Simulation summary

Q: What does SOGGA11 give for M-type TaLuO4 in C2/c (+0.5% biaxial strain in the (001) plane) (remark: doubtful)?
A: The CBM effective mass is 1.63 mₑ.

Q: What does PET-MAD-S 1.6 (machine-learned potential) give for rubidium gallium phosphide (RbGaP) in C2/m (remark: without LO-TO splitting)?
A: The maximum zone-center phonon frequency (no LO-TO splitting) is 290 1/cm.

Task: estimate the PBEsol result for SnHgCu2SeS2Te in Cm.
Answer: lowest optical-branch frequency at the BZ center (negative for an imaginary mode) 35.19 1/cm

Task: estimate the r2SCAN result for GaCoF6 in R-3 (at 10 GPa).
Answer: D(E) averaged from about 0.2 eV below to about 0.2 eV above EF 0.620 states/eV per atom, spin polarization near EF -100 % and maximum local spin moment 3.238 μ_B

Task: estimate the PBEsol+DMFT result for CuAl2-type FeGe2 (+1.5% uniaxial strain along [001]).
Answer: maximum dynamically screened moment of a d shell in the paramagnetic state 0.909 μ_B, largest instantaneous d-shell magnetic moment 1.896 μ_B and quasiparticle mass enhancement 2.492

Q: What does r2SCAN give for ordered Zr0.5Ti0.5Co in P42/mmc?
A: The mean atomic volume is 15 Å³/atom.

Q: What does HSE06 give for rubidium manganese chloride (Rb3MnCl5) in I4/mcm?
A: The mean atomic volume is 33 Å³/atom.

Q: What does PBEsol give for MgNbFeAl intermetallic in F-43m?
A: The Poisson's ratio (Hill) is 0.312, the longitudinal wave velocity of the polycrystalline aggregate is 6.355 km/s, the transverse sound velocity vt of the polycrystalline aggregate is 3.321 km/s and the θD from the mean sound velocity is 456.0 K.

Q: What does PBEsol give for rubidium sodium silver phosphide (RbNa2Ag3P2) in R-3m (remark: doubtful)?
A: The CBM effective mass is 0.27 mₑ.

Q: What does LAK give for BaMnSb2 in P4/nmm?
A: The magnetic moment per atom is 0.0 Bohr magnetons per atom.

Q: What does r2SCAN give for Hf4MoGa in P4/mcc?
A: The mean atomic volume is 20 Å³/atom.

Task: estimate the r2SCAN result for orthorhombic Mo2C (+1% biaxial strain in the (100) plane).
Answer: mean atomic volume 13 Å³/atom

Task: estimate the GFN1-xTB (tight binding) result for Sn4SiCGe4 in P1 (-0.5% biaxial strain in the (001) plane).
Answer: elastic strain energy 0.427 meV atom⁻¹ and mean in-plane stress σ∥ (positive = tensile) -0.581 GPa

Task: estimate the PBEsol result for In3BAs4 in Amm2.
Answer: mean atomic volume 24 Å³/atom

Q: What does PET-OMAD-S (machine-learned potential) give for niobium molybdenum oxide (Nb2MoO8) in Cmm2?
A: The mean atomic volume is 14 Å³/atom.

Task: estimate the LDA result for Mo2Ru3 intermetallic in P3m1 (+1.5% uniaxial strain along [0001]).
Answer: D(E) averaged from about 0.2 eV below to about 0.2 eV above EF 0.929 states/eV per atom

Task: estimate the rVV10 result for NiCoGeSi3 in R3m (remark: doubtful: it includes the strain energy of another functional's geometry).
Answer: E_f -0.2 eV per atom

Q: What does rVV10 give for C2H10BN in P21/c (at 1.5 GPa)?
A: The calculated bandgap is 6.3 eV.

Q: What does HSE06 give for Hf2ZrSiC4 in P3m1 (P3m1 order with 20% unlike pairs)?
A: The unit-cell parameter a is 3.507 Å, the c-axis length is 10.96 Å, the mass density is 7.464 g/cc and the average nearest-neighbor distance is 2.052 Å.

Q: What does vdW-DF-cx give for iron iodide (FeI3) in R-3?
A: The calculated bandgap is 0.0 eV.

Q: What does rVV10 give for NbS2 in R-3m (+2.4% biaxial strain in the (0001) plane)?
A: The D(E) averaged from about 0.2 eV below to about 0.2 eV above EF is 0.742 states/eV per atom, the Fermi velocity averaged over the Fermi surface is 3.761 10⁵ m/s, the elastic strain energy is 11.93 meV atom⁻¹ and the mean in-plane stress σ∥ (positive = tensile) is 3.709 GPa.

Q: What does AK13 give for BaHf4O9 in Pmmn?
A: The calculated smallest valence-to-conduction band gap at the same k-point is 5.784 eV.

Q: What does PBEsol give for SrBaSbBr in R3m (remark: doubtful)?
A: The ε∞ (isotropic average) is 7.067 and the polarization-averaged long-wavelength refractive index is 2.659.

Task: estimate the r2SCAN result for PbSi3C2Ge2 in Cm (at 1.5 GPa) (remark: doubtful).
Answer: mean first-shell distance ⟨R⟩ for the Pb site 2.676 Å